First-principles data

SiH3N(CH3)2 adsorbed on Si-terminated TiSi(210) (axes b < c < a) | rev-vdW-DF2 (remark: this method missed its lab check) | adsorption energy (negative if bound): -1.65 eV | formation energy (against CH4(g), NH3(g), SiH4(g) and H2(g)): -0.03 eV
HF2⁻-induced rupture of the Si–C bond of Si(OH)3-CH2SiH3 (a molecular model of SiC or SiCO) in aqueous media, with 3 extra explicit water molecules and 1 M etchant, via an associative route | LC-ωPBE-D3(BJ)/SMD//B3LYP-D4 (remark: this method missed its lab check) | Gibbs energy barrier at 25 °C (largest rise from the reactants or any minimum reached first): 160.6 kJ/mol | log10 of the Eyring rate per bond in s⁻¹ (25 °C, 1 mol/L of etchant): -15.4
the gas-phase ion-pair formation e⁻ + GeF4(OMe2) → GeF4⁻ + Me2O⁺ + e⁻ | B2GP-PLYP-D3(BJ)//ωB97X-D3(BJ) (remark: not checked against measurements) | thermochemical threshold energy at 0 K: 8.91 eV
NTa (No. 187), H trapped at a vacancy of N, H with 6 Ta and 2 N neighbors, including N vacancy formation, chemical potentials from gaseous H2 for H and the pure element for N | r2SCAN+rVV10 on rescaled r2SCAN geometries (remark: not checked against measurements) | solution energy (without zero-point energy): 5.74 eV | solution energy (with zero-point energy from r2SCAN): 5.71 eV
HfO2(-111) (monoclinic, hydroxylated, terminal OH 2.3/nm², bridging OH 2.3/nm²), loss peak (mostly the O-H stretch of hydrogen-bonded OH bonded to two Hf) in the infrared difference spectrum (after less before, reacting groups only, field normal to the surface, 20 cm-1 line width) of the step O-H* + HfI4 → O-HfI3* + HI, in-plane cell area of 1.3 nm² | r2SCAN+rVV10 (remark: such values missed their lab check in r2SCAN+rVV10; the product may have lower forms) | harmonic wavenumber: 3109 cm-1
4H-CSi (No. 186), Cl substituting for C next to an interstitial O atom, most stable geometry for each charge state | r²SCAN (remark: not checked against measurements) | lowest principal value of the elastic dipole (positive if it expands the crystal) (charge +1, Fermi level at the valence band top): 18.9 eV | middle principal value of the elastic dipole (positive if it expands the crystal) (charge +1, Fermi level at the valence band top): 26.2 eV | highest principal value of the elastic dipole (positive if it expands the crystal) (charge +1, Fermi level at the valence band top): 35.1 eV
amorphous SiO2 with 4.1 OH per nm², reaction hexyne → C6H10(HO)* (in which the surface's Si-O bond parts, with what it took from the surface in brackets; hexyne = 3-hexyne), 1.45 nm² cell | rev-vdW-DF2//r2SCAN+rVV10 (remark: not checked against measurements; one patch of a glass that a learned potential made; the slab has a lower form) | reaction energy (from the separated reactants to the adsorbed products, with the surface annealed): -0.95 eV
gas-phase reaction Li(NEt2) → LiH + EtN=CHMe | transition-state theory on PBE0-D3(BJ) (remark: not checked against measurements; the saddle lies below the separated products) | log10 of the high-pressure rate constant in s⁻¹ (200 °C): 1.4 | log10 of the high-pressure rate constant in s⁻¹ (300 °C): 4.4 | log10 of the high-pressure rate constant in s⁻¹ (400 °C): 6.4
monoclinic ZrO2 (P21/c), interstitial Zr, charge +1, spin 1/2, about C1 symmetry, nucleus: Zr with 7 O at 2.05 to 2.28 Å, 5.32 Å from the atom with the most spin | DD-PBE0 on HSE06 geometries | net spin on the atom (in its Voronoi cell): 0.005 electrons
BOC(CF3)(CHC(CF3)(O))* dissociation to B* + hfac* on the (111) facet of iridium, hfac: hexafluoroacetylacetonate | harmonic transition-state theory on optB88-vdW//rev-vdW-DF2 (remark: the same calculation in rev-vdW-DF2 missed its lab check on barriers; the barrier may be too low, as DFT didn't follow the whole path; a much lower path may exist) | log10 of the forward rate constant in s⁻¹ (200 °C): -3.7 | log10 of the forward rate constant in s⁻¹ (300 °C): -0.7 | log10 of the forward rate constant in s⁻¹ (400 °C): 1.5 | log10 of the backward rate constant in s⁻¹ (300 °C, per site at unit coverages): 7.6
amorphous multicomponent oxide with In, Ga and Zn cations in a mole ratio of 4:1:1, In atom (bonded to 4 O at 2.02 to 2.12 Å), quenched, defect-free, sample ID 1 | LAK on r2SCAN geometries (remark: such values missed their lab check, which had only other elements; a learned potential made the glass) | quadrupole coupling C_Q of ¹¹⁵In: 208 MHz
gaseous Ru(allyl)2(cod)⁺, doublet, cation of: bis(allyl)(1,5-cyclooctadiene)ruthenium | ωB97X-D3(BJ) | highest Hirshfeld spin population on one allyl ligand: 0.1 | Hirshfeld spin population on the 1,5-cyclooctadiene ligand: 0.18